Simulation summary

Within r²SCAN+rVV10, Sb2TeSe5 (Cmcm, No. 63) is found to have an enthalpy of formation of -0.06 eV per atom.